defect chalcopyrite CdIn2Se4
functional: r²SCAN+rVV10
formation energy per atom: -0.71 eV per atom